DFT results

| crystal | symmetry | case | theory | result |
|---|---|---|---|---|
| BeAl4B2O10 | Pc | no spin | r²SCAN | E_form -3.03 eV per atom |
| tetragonal Co6AlGe | P4/mmm, No. 123 | (100) slab | r²SCAN | r²SCAN ΔE_ads(C) 2.12 eV; DFT-r2SCAN CH3 adsorption energy 0.33 eV; ΔE(C*) − ΔE(CH3*) computed with r2SCAN 1.80 eV |
| orthorhombic Ba2Bi2O7 | Imma, No. 74 | - | r2SCAN+rVV10 | ρ 7.48 g/cm³; energy above the convex hull of competing phases -11 meV atom⁻¹; atomization energy per atom 4.58 eV per atom |
| ZrGa2 | I41/amd | - | r²SCAN | ρ 7.22 g/cm³; energy above the convex hull of competing phases 30 meV atom⁻¹; atomization energy per atom 4.40 eV per atom; N(EF) 0.33 per eV per atom |
| orthorhombic GaCrSiO5 | Pnnm, No. 58 | - | HSE06 | computed smallest valence-to-conduction band separation at the same k-point 4.98 eV |
| monoclinic Y7Cr8O24 | Cm, No. 8 | - | r²SCAN | E_form -3.04 eV per atom |
| rhombohedral Al3Ti8N7 | R-3m, No. 166 | - | r²SCAN | elastic shear modulus 165 GPa; Young's modulus of elasticity 395 GPa |
| tetragonal Ni4Cd2Ga3 | I4/mmm, No. 139 | - | r²SCAN | volume per atom 13.6 Å³ per atom |
| trigonal Ti2Os | P-3m1, No. 164 | (0001) slab | r²SCAN | surface energy σ 2.09 J/m^2 |
| trigonal GaSn3I5Cl4 | P-3, No. 147 | - | HSE06+D3 | volume per atom 35.6 Å³ per atom |
| hexagonal NiNb4Se8 | P63/mmc, No. 194 | - | r²SCAN | maximum magnetic moment on an individual atom 1.18 Bohr magnetons; spontaneous magnetization 0.08 T; absolute spin polarisation at the Fermi level 5 %; energy by which FM order is favored over the best competing order 26 meV per magnetic atom |
| triclinic Tl4Y7UCl28 | P1, No. 1 | - | r2SCAN+rVV10 | elastic shear modulus 7 GPa; Young's modulus of elasticity 20 GPa |